Computed values

| compound | symmetry | case | theory | remark | work function [eV] |
|---|---|---|---|---|---|
| (10-10)-oriented Sr2AsCl surface | #166 | film thickness 7.7 Å | r2SCAN+D3(BJ)+SOC | - | 3.1 |
| (111)-oriented L12 ZrPt3 surface | - | film thickness 4.6 Å | r²SCAN | - | 5.1 |
| (010)-oriented Y4AlSe2 surface | #63 | film thickness 13.2 Å | PBEsol | - | 3.1 |
| (10-10)-oriented CaAgBi surface | #186 | film thickness 12.5 Å | BEEF-vdW | - | 4.2 |
| PtPdTe3S | - | Ni(Pt) in a sheet, substitution level 1/4 | vdW-DF-cx | doubtful | 4.5 |
| (100)-oriented Co2N surface | #58 | film thickness 8.4 Å | TASK | - | 4.1 |
| (11-20)-oriented SrAu3 surface | #166 | film thickness 9.3 Å | PBEsol | - | 4.3 |
| (110)-oriented Ba9Ga4 surface | #87 | film thickness 9.4 Å | r²SCAN | - | 2.2 |
| PdIn | - | (001) film, about 10 Å thick, with Sn for the outermost In | HSE06 | - | 4.3 |
| Ta3Al2 | P4/mbm | (101) surface, 10.8 Å film | r2SCAN+SOC | - | 3.9 |
| Zr3Ti2Zn | - | thin (110)-oriented layer, t ≈ 9 Å, outermost Ti atoms replaced with Hf | r²SCAN | doubtful | 4.0 |
| (10-10)-oriented Y3Ni2CuAl3 surface | #189 | film thickness 18.1 Å | vdW-DF3-opt2 | - | 3.3 |